rev-vdW-DF2//r²SCAN+rVV10 gives the etch step *RuF4 + *F → RuF5(g) (the Ru is an adatom, and takes F from the terrace) on Ru(0001) with 8.9 F per nm² on its terrace (1.01 nm² cell) (remark: not checked against measurements) a ΔE_rxn before desorption of the products of -0.16 eV.

RPBE//rev-vdW-DF2 gives the reaction Rh(chd)* → Rh* + chd* on Rh(211) (chd: 1,3-cyclohexadiene) (remark: this method puts whole depositions too far uphill) a ΔE of reaction with adsorbates at infinite separation of -0.14 eV.

RPBE//rev-vdW-DF2 predicts that the elementary step MoBr2* + H* → MoBr* + HBr* on Mo(111) (remark: this method puts whole depositions too far uphill) has a ΔE of reaction with adsorbates at infinite separation of 2.27 eV.

RPBE//rev-vdW-DF2 predicts that decomposition of adsorbed CCHCO to adsorbed CHC and adsorbed CO on the Ir(111) surface (remark: not checked against measurements) has a ΔE of reaction with adsorbates at infinite separation of -0.52 eV.

HSE06-D3(BJ)//r²SCAN+rVV10 gives the reaction GaCl3(g) → GaCl2* + Cl* (dissociative adsorption; GaCl2 goes to the Ge atom and Cl to the Si atom) at neighbouring atoms of two dimers in one row (bare Si and bare Ge) on Si(001)-(2×1) with all other surface sites capped by H (2.36 nm² slab cell) (remark: not checked against measurements) a ΔE_rxn from the separated reactants to the product of -3.05 eV.

RPBE//rev-vdW-DF2 gives the reaction Ru(CH3C(O)CC(CH3)O)(acac)* → Ru(acac)* + CH3C(O)CC(CH3)O* on Al-terminated RuAl(100) (acac: acetylacetonate) (remark: this method puts whole depositions too far uphill) a ΔE of reaction with adsorbates at infinite separation of -0.03 eV.

RPBE//rev-vdW-DF2 gives the elementary step AlH2I* → AlH2* + I* at the Al/Co-terminated (110) surface of CoAl (remark: this method puts whole depositions too far uphill) a ΔE of reaction with adsorbates at infinite separation of 0.08 eV.

optB88-vdW//rev-vdW-DF2 predicts that the surface reaction NH3(ads) + O(ads) → NH2(ads) + OH(ads) on N-terminated ε-TaN(10-11) (remark: not checked against measurements) has a ΔE of reaction with adsorbates at infinite separation of -0.11 eV.

r²SCAN+rVV10//rev-vdW-DF2 predicts that the reaction CO* → C* + O* on Si-terminated C54-TiSi2(111) (remark: not checked against measurements; the surface itself rearranges) has a ΔE of reaction with adsorbates at infinite separation of -1.06 eV.

rev-vdW-DF2 predicts that CH3NCH2* dissociation to CH3NCH* and H* on Mo/Si-terminated t-MoSi2(110) (remark: not checked against measurements) has a ΔE of reaction with adsorbates at infinite separation of -0.08 eV.

rev-vdW-DF2 on r²SCAN+rVV10 geometries predicts that the reaction Si-N + HBr → Si-Br + H-N of one molecule with one Si-N bond in non-crystalline SiCN hydrogenated to 39 at.% H (cell formula Si36N22C28H54) (at one 1.77 Å bond picked for a low transition state, with the attacked Si bonded to 1 H, 1 N and 2 C, and the leaving N to 1 H and 2 Si at angles of 114° and 121° to the bond) (remark: the same calculation in r2SCAN+rVV10 missed its lab check on reaction energies; the glass is a bond-switching model) has a reaction energy relative to the gas-phase molecule and the pristine glass (negative = exothermic) of -1.52 eV.

rev-vdW-DF2//r²SCAN+rVV10 gives the etch step (*Si)2(*SiCl)Si• + HF(g) → (*Si)2(*SiCl)SiF + H(g) (the dangling bond taking F from HF) on (2×1) Si(100) with one chlorine atom chemisorbed on each atom of the surface dimers (periodic slab with a lateral area of 1.18 nm²) (remark: not checked against measurements) a ΔE_rxn with reactants and products at infinite separation of 0.36 eV.

RPBE//rev-vdW-DF2 predicts that CH3N(CH)CHCN(CH2)CH3(ads) → CH3N(C)CHCN(CH2)CH3(ads) + H(ads) on the Co(0001) surface (remark: not checked against measurements) has a ΔE of reaction with adsorbates at infinite separation of -0.57 eV.

RPBE//rev-vdW-DF2 gives the reaction H2* + F* → HF* + H* on Mo/N-terminated β-Mo2N(001) (remark: not checked against measurements) a ΔE of reaction with adsorbates at infinite separation of 1.09 eV.

RPBE//rev-vdW-DF2 gives the reaction NH3* + Cl* → NH2* + HCl* on the Al/Rh-terminated RhAl(110) surface (remark: not checked against measurements) a ΔE of reaction with adsorbates at infinite separation of 1.24 eV.

r²SCAN+rVV10 gives the reaction Hf(NMe2)4 → C8H23HfN4* + H* (by C-H scission; Hf(NMe2)4 = tetrakis(dimethylamido)hafnium) at a full inhibitor layer of 1,3-diisopropylimidazol-2-ylidene (bound by IiPr → C9H15N2* + ½ H2; 1.3 per nm²), less one molecule per cell, on clean W(110) (lateral cell area: 1.48 nm²) (remark: not checked against measurements) a ΔE_rxn (separated reactants → adsorbed products) of -3.81 eV.

r²SCAN on r²SCAN+rVV10 geometries predicts that the reaction Si-N + H2O → Si-OH + H-N of one molecule with one Si-N bond in Hf2Si2O5N2 with an amorphous structure (one 1.69 Å bond picked for low TS energy, with 3 O and 1 N on the attacked Si and 1 Si and 3 Hf on the leaving N, whose other bonds make 95°, 97° and 138° with the reacting bond) (remark: the same calculation in r2SCAN+rVV10 missed its lab check on reaction energies; a learned potential made the glass; other bonds change too; the search is unsure in glasses with a metal; the attacked bond doesn't fully break) has a reaction energy relative to the gas-phase molecule and the pristine glass (negative = exothermic) of -0.43 eV.

RPBE//r²SCAN+rVV10 gives the reaction O-Mo(NMe2)3* → O-MoH(NMe2)2* + MeN=CH2 (β-hydride elimination; following O-H* + Mo(NMe2)4 → O-Mo(NMe2)3* + HNMe2; the grafted Mo is bonded to one O of the surface) on α-cristobalite SiO2(101) with single silanols (one OH per surface Si) at 4.9 per nm² (1.63 nm² slab cell) (remark: not checked against measurements; a structure isn't fully relaxed) an overall reaction energy, products separated of 1.33 eV and a desorption energy of the volatile product of 0.53 eV.

optB88-vdW//rev-vdW-DF2 predicts that the reaction Sc(CH3)Cp2* + H* → ScCp2* + CH4* on Al/Sc-terminated Al3Sc(111) (remark: this method puts whole depositions too far uphill) has a ΔE of reaction with adsorbates at infinite separation of -0.23 eV.

r²SCAN+rVV10 predicts that the reaction O-H* + Mo(cht)(CO)3 → O-Mo(CO)3(cht·H)* (Mo(cht)(CO)3 = tricarbonyl(cycloheptatriene)molybdenum) on TiN(111), with a full layer of O in the places of the next N, and H on one O in three (0.93 nm² cell) (remark: not checked against measurements; a structure isn't fully relaxed) has an annealed-surface reaction energy, separated reactants to adsorbed products of -0.56 eV.

RPBE//rev-vdW-DF2 gives the elementary step CH3CH(CH3)NC(CH2)NC(CH3)CH3* → CH3CH(CH2)NC(CH2)NC(CH3)CH3* + H* at the Ni/Si-terminated (111) surface of NiSi (remark: not checked against measurements; the surface itself rearranges) a ΔE of reaction with adsorbates at infinite separation of -0.76 eV.

HSE06-D3(BJ)//r²SCAN+rVV10 gives the reaction [C5H13O2Si]* + HfCl4 → Cl* + [C5H13O2Si]HfCl3* at a full inhibitor layer of trimethoxy(propyl)silane (bound by Si(nPr)(OMe)3 + H* → SiC5H13O2* + CH4O; 2.3 per nm²) on hydroxylated monoclinic ZrO2(-111), with 4.5 bridging OH per nm² (1.33 nm² cell) (remark: not checked against measurements; in the adsorbed product the ligand only bridges to the surface; other bonds change too) a ΔE_rxn (separated reactants → adsorbed products) of -0.52 eV.

ωB97M-V//r²SCAN+rVV10 gives the reaction N-H* + Ru(EtCp)2 → N-Ru(EtCp)* + EtCpH (Ru(EtCp)2 = bis(ethylcyclopentadienyl)ruthenium) at a full inhibitor layer of dichlorodimethylsilane (bound by SiMe2Cl2 + H* → SiC2H6Cl* + HCl; 2.6 per nm²) on amorphous Si3N4 with 4.3 NH2 and 4.3 NH per 100 Å² of surface (lateral cell area: 1.16 nm²) (remark: not checked against measurements; its edge-sharing tetrahedra may be unusually reactive; one patch of a glass that a learned potential made; the separated products may be too high; the slab has a lower form) a reaction energy between isolated reactants and isolated products of 2.19 eV.

rev-vdW-DF2//r²SCAN+rVV10 gives the reaction [C6H6N]* + MoOCl4 → Cl* + [C6H6N]MoOCl3 at a full inhibitor layer of aniline (bound by aniline + OH* → C6H6N* + H2O; 4.5 per nm²) on amorphous Al2O3 with 7.2 OH per nm² (1.11 nm² cell) (remark: not checked against measurements; one patch of a glass that a learned potential made; the slab has a lower form) a reaction energy between isolated reactants and isolated products of -0.51 eV.